We ran LDA on r2SCAN+rVV10 geometries on a free-standing (011) slab of monoclinic (P21/c) Hf0.5Zr0.5O2 with 8 cation layers (Hf and Zr alternating plane by plane, 1 surface O swapped for 2 Cl apiece on each side of a cell of area 38 Å²) (remark: not checked against measurements) and found that its surface energy per unit area (mean of both faces, relative to the crystal and free HCl and H2O at 0 K) is 0.59 J m⁻², its energy with respect to the bulk monoclinic (P21/c) phase and isolated HCl and H2O molecules at 0 K is 172.9 meV per cation, its E(products) − E(reactants) per O replaced by 2 Cl when the clean slab reacts with HCl and liberates H2O is -2.740 eV and its magnitude of the vacuum-level step across the film is 0.04 eV.